YRuSi$_2$ (space group Pnma) was studied in r2SCAN meta-GGA, where its reflectance (450 nm) equals 41 %, its reflectance (550 nm) equals 47 %, its reflectance (633 nm) equals 51 % and its reflectance (650 nm) equals 51 %.

perovskite MgNi$_3$C was studied in r2SCAN meta-GGA, where its reflectance (450 nm) equals 36 %, its reflectance (550 nm) equals 47 %, its reflectance (633 nm) equals 50 % and its reflectance (650 nm) equals 49 %.

Hf$_2$TaGe$_6$ (space group C222) was studied in r2SCAN meta-GGA, where its reflectance (450 nm) equals 59 %, its reflectance (550 nm) equals 57 %, its reflectance (633 nm) equals 58 % and its reflectance (650 nm) equals 59 %.

Within r2SCAN meta-GGA, Ba2Zn3 (space group Cmcm) is found to have a reflectance (450 nm) of 43 %, a reflectance (550 nm) of 65 %, a reflectance (633 nm) of 72 % and a reflectance (650 nm) of 73 %.

HfTaSi$_2$As$_2$ (space group P4mm) was studied in r2SCAN meta-GGA, where its reflectance (450 nm) equals 51 %, its reflectance (550 nm) equals 46 %, its reflectance (633 nm) equals 43 % and its reflectance (650 nm) equals 42 %.

Within r2SCAN meta-GGA, PdPtAu2 (space group R3m) is found to have a reflectance (450 nm) of 59 %, a reflectance (550 nm) of 64 %, a reflectance (633 nm) of 66 % and a reflectance (650 nm) of 66 %.

MoNiGe (space group Pnma) was studied in r2SCAN meta-GGA, where its reflectance (450 nm) equals 50 %, its reflectance (550 nm) equals 54 %, its reflectance (633 nm) equals 56 % and its reflectance (650 nm) equals 55 %.

Within r2SCAN meta-GGA, Y3Zn9Al2 (space group Immm) is found to have a reflectance (450 nm) of 56 %, a reflectance (550 nm) of 57 %, a reflectance (633 nm) of 58 % and a reflectance (650 nm) of 59 %.